- Hf4PtPd (P4/mmm): MACE-MPA-0 (machine-learned potential) energy of formation -0.65 eV/atom
- Tl3Ga3SSe5 (Cm): HSE06+D3(BJ) calculated smallest direct gap 0.718 eV